Computed values

Task: estimate the r2SCAN meta-GGA result for YSe₂S [Cmcm].
Answer: optical transmission window width above the lowest-energy plasmon 0.00 eV, width of the spectral range with hyperbolic behavior 2.56 eV, chroma C* 17, L* 86, a* (redness/greenness) -5 and CIELAB yellow-blue coordinate b* 16

Task: estimate the r2SCAN meta-GGA result for Sr4NiAg [Pmc21].
Answer: optical transmission window width above the lowest-energy plasmon 0.00 eV, width of the spectral range with hyperbolic behavior 0.00 eV, chroma C* 4, L* 80, a* (redness/greenness) 4 and CIELAB yellow-blue coordinate b* 0.00